the 180-degree domain wall lying in (010) in ferroelectric Pca21 HfO2 (with the tetragonal pattern kept and the polar layers shifted by half a cell, at -1% biaxial strain across the polar axis) was studied in HSE06 on r2SCAN+rVV10 geometries (remark: not checked against measurements), where its wall energy equals 375.6 mJ/m² and its barrier for the whole wall to move one step (with oxygen staying in its cation tetrahedron) equals 89.9 mJ/m².
An O atom (neighbours Ga at 1.84 Å (which has 3 O), Ga at 1.85 Å (4 O), Zn at 2.13 Å (4 O); 3.32 Å from the defect) at an O vacancy (charge +1; the missing O was bonded to 2 Ga and 1 Zn; nearest metals Ga at 1.8 Å, Zn at 2.1 Å, Ga at 2.7 Å, Zn at 3.1 Å and Zn at 3.6 Å) in low-density amorphous InGaZnO4 (5.24 g/cm³) was studied in HSE06 on r2SCAN geometries (remark: a learned potential made the glass; this form is never the stable one in HSE06), where its net s spin on the atom (in its PAW sphere) equals 0.005 electrons and its net p spin on the atom (in its PAW sphere) equals 0.049 electrons.
Within r2SCAN+rVV10//rev-vdW-DF2, C adatom on the Rh(111) surface with an initial CO areal density of 4.0 nm⁻² (1.01 nm² cell) (remark: the same calculation in rev-vdW-DF2 missed its lab check on clean surfaces; the slab's lower magnetic state isn't used) is found to have a formation energy (against CH4(g) and H2(g)) of 1.60 eV and a change in adsorption energy from the clean surface (positive if weaker) of 0.20 eV.
Within DFT-HSE06, O vacancy in amorphous In–Ga–Zn–O with a cation ratio In:Ga:Zn of 4:2:3 (mean over 3 sites with 2 In + 2 Zn around the O site) (remark: a learned potential made the glass; probably too shallow; leaves out levels buried in the valence band; some of its traps are shallow in r2SCAN, and may ionise in a larger cell) is found to have a filled Kohn-Sham defect level relative to the conduction band minimum (charge 0) of -1.03 eV.
Within r2SCAN+rVV10, atomic O on β-Si3N4(10-10) with NH2 and NH groups at 4.5 and 4.5 per nm² respectively (coverage 0.76 per nm², reacted: NOH2 (with NH2 from the surface, on Si)) (remark: not checked against measurements; other products may be lower) is found to have a reactive adsorption energy from the gas (negative if exothermic) of -3.42 eV.
an interstitial O2 molecule in amorphous In-Ga-Zn oxide (In:Ga:Zn = 3:1:2) (at a site beside a void where it rests at charge 0 as a triplet O2 molecule, with O bonded to no metal, and O bonded to no metal, Fermi level at the conduction band minimum, against O2 gas) was studied in DFT-HSE06 (remark: a learned potential made the glass; not checked against measurements, and a related check on crystals missed; without dispersion; one site in one model), where its formation energy (charge 0) equals 1.72 eV.
an unsupported 8-cation-layer ZrO2 (011) slab cleaved from the antipolar Pbca phase (indexed on a 10.1 × 5.3 × 5.1 Å cell, with 3 H2O taken up on each face per 74 Å² cell) was studied in r2SCAN on r2SCAN+rVV10 geometries (remark: not checked against measurements; sensitive to the arrangement of H), where its magnitude of the difference between its faces' vacuum levels equals 0.03 eV.
A phosphorus–vacancy defect pair (P_Si–v_Si) in α-quartz silicon dioxide [P3_221, no. 154] (charge 0, spin 1/2, about C1 symmetry, nucleus: Si with 4 O at 1.60 to 1.69 Å, 2.44 Å from the atom with the most spin) was studied in DD-PBE0 on HSE06 geometries (remark: the isotropic part lacks core polarization), where its isotropic ²⁹Si hyperfine coupling a equals 9.63 MHz and its axial ²⁹Si hyperfine coupling b (A∥ = a + 2b) equals 0.67 MHz.
decomposition of surface-bound cyclo[C(C(C)(CH3))CHCC(CH2)CHCH] to adsorbed cyclo[C(C(C)(CH3))CCC(CH2)CHCH] and adsorbed H over Ru(0001) was studied in optB88-vdW//rev-vdW-DF2 (remark: the same calculation in rev-vdW-DF2 missed its lab check), where its activation barrier from the adsorbed reactant equals 0.80 eV.
Within harmonic transition-state theory on RPBE//rev-vdW-DF2, the reaction Ir(cod)(Cp)* → Ir(cyclo[CCH2CH2CHCHCH2CH2CH])(Cp)* + H* on Ir(111) (cod: 1,5-cyclooctadiene) is found to have a log10 of the backward rate constant in s⁻¹ (300 °C, per site at unit coverages) of -11.2 and a log10 of the reaction probability per collision from the gas (300 °C) of -21.8.
Within HSE06 on r2SCAN+rVV10 geometries, monoclinic (P21/c) Hf0.5Zr0.5O2 (clamped to the polar phase's (001) plane at +1% biaxial strain, in its own lowest orientation, one quasi-random Hf16Zr16O64 cell) (remark: not checked against measurements) is found to have a computed band gap of 5.44 eV.
NiBr⁻ formation by gas-phase elimination of atomic O from NiOBr⁻ was studied in ωB97M-V//ωB97X-D3(BJ) (remark: not checked against measurements; a ground state's spin is unsure), where its dissociation energy at 0 K equals 5.14 eV.
Within r2SCAN-D4//ωB97X-D3(BJ), gaseous CBr3 (name: tribromomethyl radical) is found to have an adiabatic ionization energy of 7.79 eV.
Within transition-state theory on r2SCAN+rVV10, the reaction HfCp(OMe)3 → Hf(C5H5)(OMe)2* + OMe* (HfCp(OMe)3 = (cyclopentadienyl)trimethoxohafnium) on amorphous Al2O3 with 7.2 OH/nm² (1.11 nm² cell, gas at 10 Pa) (remark: this method missed its lab check on sticking probabilities; a lower path may exist; crowded by its periodic images; one patch of a glass that a learned potential made; the slab has a lower form; with estimated vibrations) is found to have a log10 of the prefactor of the reaction from the adsorbed state in s⁻¹ (250 °C) of 13.1 and a log10 of the rate constant of the reaction from the adsorbed state in s⁻¹ (250 °C) of 7.6.
the gas-phase dissociative electron attachment e⁻ + CF3OCF=CF2 → CF3OCCF2⁻ + F (parent molecule: perfluoro(methyl vinyl ether)) was studied in r2SCAN-D4//ωB97X-D3(BJ) (remark: not checked against measurements), where its thermochemical threshold energy at 0 K equals 2.59 eV.
near-interface trivalent silicon (two Si back bonds, one O back bond), HfO2/SiO2 bilayer on Si(001) (0.6 Å into the Si from interface 1, the upper (001) face of Si against SiO2, total charge 0, reaction: Si• + HF → Si-F + H) was studied in HSE06 + transition-state theory with a kT/h prefactor (remark: one path at one site in one model; the molecule starts bonded to another atom; the released atom ends up bonded, not free; not checked against measurements), where its log10 of the zero-point-corrected forward rate per second (at 125 °C) equals -7.8 and its log10 of the zero-point-corrected forward rate per second (at 400 °C) equals 0.9.
a pair of neutral O and Ag atoms in vacuum (lowest electronic state found, the interaction energy over the bare nuclei's repulsion) was studied in scalar-relativistic r2SCAN (remark: not checked against measurements), where its screening function (0.2 Å apart) equals 0.263, its screening function (0.25 Å apart) equals 0.204, its screening function (0.3 Å apart) equals 0.160, its screening function (0.35 Å apart) equals 0.128, its screening function (0.4 Å apart) equals 0.104 and its screening function (0.45 Å apart) equals 0.0858.
Within a collision-limit estimate on ωB97M-V//PBE0-D3(BJ), the gas-phase reaction ZnH(SiH3) → ZnH + SiH3 (remark: not checked against measurements) is found to have a log10 of an upper bound on the high-pressure rate constant in s⁻¹ (200 °C) of -14.8, a log10 of an upper bound on the high-pressure rate constant in s⁻¹ (300 °C) of -9.2 and a log10 of an upper bound on the high-pressure rate constant in s⁻¹ (400 °C) of -5.3.
Within r2SCAN + SOC + Boltzmann transport with a constant mean free path, Al2LiPd [Fm-3m, no. 225] (r2SCAN structure) (remark: the same calculation in r2SCAN missed its lab check) is found to have an apparent carrier density from the size of the mean Hall coefficient at 295 K of 2.68 ×10²² cm⁻³ and a Hall mobility at 295 K per nm of mean free path of 2.14 cm²/(V s).
Within PBE0-D3(BJ)//ωB97X-D3(BJ), the gas-phase dissociative ionization e⁻ + SiH(OH)3 → SiH(OH)2⁺ + OH + 2 e⁻ (remark: not checked against measurements) is found to have a thermochemical threshold energy at 0 K of 12.49 eV.
the gas-phase dissociative electron attachment e⁻ + Mo(NtBu)2Cl2 → Mo(NtBu)Cl2⁻ + NtBu was studied in B2GP-PLYP-D3(BJ)//ωB97X-D3(BJ) (remark: not checked against measurements; a ground state's spin is unsure), where its thermochemical threshold energy at 0 K equals 3.59 eV.
Within r2SCAN on HSE06 geometries, iron incorporated on the gallium sublattice in beta-gallium(III) oxide (charge +1, spin 2, on the Ga site with 6 O at a mean 2.00 Å, about C1 symmetry, nucleus: Ga with 4 O at 1.82 to 1.90 Å, 3.32 Å from the atom with the most spin) (remark: the ground state is unsure; the isotropic part lacks core polarization; in a test radical the isotropic part was over 25% off the all-electron value) is found to have an isotropic ⁶⁹Ga hyperfine coupling a of 8.34 MHz and an axial ⁶⁹Ga hyperfine coupling b (A∥ = a + 2b) of 1.00 MHz.
an isolated pair of neutral C and Ga atoms (lowest electronic state found, classical scattering by the repulsive part of the potential, Ga striking C at rest, by laboratory energy) was studied in scalar-relativistic r2SCAN (remark: not checked against measurements), where its nuclear stopping cross section (at 680 eV) equals 359 eV Å², its nuclear stopping cross section (at 2041 eV) equals 590 eV Å², its nuclear stopping cross section (at 6805 eV) equals 932 eV Å² and its nuclear stopping cross section (at 20415 eV) equals 1160 eV Å².
An N atom (bonded to 2 C and Sn, and to Mo of the surface; one of 2 alike) of intact adsorbed Sn(NMe2)4 on bare Mo(110) slab (coverage 0.89 per nm²) was studied in r2SCAN ΔSCF on r2SCAN+rVV10 geometries (remark: not checked against measurements; at best metastable, as a reacted form is lower), where its core-level N 1s binding-energy shift (relative to N bonded to 2 C and Sn in gaseous Sn(NMe2)4, after adding the adsorbate-free surface's work function) equals -0.70 eV, its initial-state part of the N 1s shift (relative to N bonded to 2 C and Sn in gaseous Sn(NMe2)4, after adding the adsorbate-free surface's work function) equals 1.71 eV and its final-state (screening) part of the N 1s shift (relative to N bonded to 2 C and Sn in gaseous Sn(NMe2)4, after adding the adsorbate-free surface's work function) equals -2.41 eV.
Within HISS, interstitial O near the SiO2/Si(110) interface (0.3 Å into the Si from interface 1, bonded to 3 Si at charge +2, bonded to 2 Si at charge 0) (remark: one site in one model; its depth differs with its charge; the same calculation in HSE06 missed its lab check) is found to have an effective correlation energy U (charge +1) of -1.56 eV.
Within HSE06 on r2SCAN geometries, an O atom (bonded to 2 In and 2 Zn at 1.93 to 2.14 Å) in amorphous In-Zn oxide (In:Zn = 1:1) (defect-free, quenched sample 2) (remark: such values missed their lab check; a learned potential made the glass) is found to have a quadrupole coupling C_Q of ¹⁷O of -1.98 MHz.
dangling bond on a silicon atom with two nitrogen and one oxygen nearest neighbors, in the vicinity of the Si2N2O/Si(001) interface (3.5 Å into the amorphous Si2N2O from interface 1, total charge 0, reaction: Si• + H2 → Si-H + H) was studied in LC-ωPBE (remark: one path at one site in one model; not checked against measurements), where its forward barrier equals 0.25 eV, its reverse barrier equals 0.18 eV and its reaction energy (final less initial state) equals 0.07 eV.
the Σ11 (332)[1-10] symmetric tilt grain boundary in diamond-cubic Si was studied in DFT-r2SCAN (remark: may depend on the cell's size), where its radius of the largest interstitial hole, to the nearest nucleus equals 2.64 Å.
Within transition-state theory on r2SCAN-D4//PBE0-D3(BJ), the gas-phase reaction Si(NHMe)(OMe)3 → SiH(OMe)3 + HN=CH2 (remark: not checked against measurements) is found to have a log10 of the high-pressure rate constant in s⁻¹ (200 °C) of -22.7, a log10 of the high-pressure rate constant in s⁻¹ (300 °C) of -16.6 and a log10 of the high-pressure rate constant in s⁻¹ (400 °C) of -12.2.
Within LC-ωPBE-D3(BJ)/SMD//B3LYP-D4, the aqueous cleavage of the Si-O bond of Si(OH)3-OH by HO2⁻ (keeping its O-O bond) (3 further explicit waters, etchant at 1 mol/L, associative path) (remark: this method missed its lab check) is found to have a Gibbs energy of the reactant complex relative to the separated reactants (25 °C) of -6.9 kJ/mol, a Gibbs energy of the first transition state relative to the separated reactants (Si-O forms, 25 °C) of 34.4 kJ/mol, a Gibbs energy of the intermediate relative to the separated reactants (adduct, 25 °C) of 14.8 kJ/mol, a Gibbs energy of the second transition state relative to the separated reactants (Si-O breaks and H transfer, 25 °C) of 52.1 kJ/mol and a Gibbs energy of the product complex relative to the separated reactants (25 °C) of 5.9 kJ/mol.
Sc-doped polar orthorhombic Hf0.5Zr0.5O2 (Pca2₁) with Sc on 6.25% of cation sites and charge-compensating vacancies on 1.56% of O sites (clamped to the polar phase's (001) plane at +2% biaxial strain, in its own lowest orientation, one quasi-random Hf15Zr15Sc2O63 cell) was studied in r2SCAN+rVV10 (remark: not checked against measurements), where its energy relative to the polar Pca21 film equals -14.6 meV per formula unit.
Within DFT-r2SCAN, a Ga atom (neighbours O at 1.82, 1.85, 1.88 and 1.94 Å; nearest metal Ga at 2.94 Å; 4.19 Å from the defect) at interstitial H (charge 0; as H on metal; nearest metals Ga at 1.9 Å, Ga at 2.5 Å, In at 2.7 Å, Ga at 2.7 Å and In at 2.7 Å) in a-InGaO (In:Ga = 1:1) (remark: a learned potential made the glass; this method's Ga and In couplings were 30 to 70% too small in two measured radicals; the isotropic part lacks core polarization; this form is never the stable one in HSE06) is found to have an isotropic ⁶⁹Ga hyperfine coupling of 47.7 MHz, a principal ⁶⁹Ga hyperfine value (smallest in size) of 44.5 MHz, a principal ⁶⁹Ga hyperfine value (middle in size) of 44.7 MHz and a principal ⁶⁹Ga hyperfine value (largest in size) of 53.9 MHz.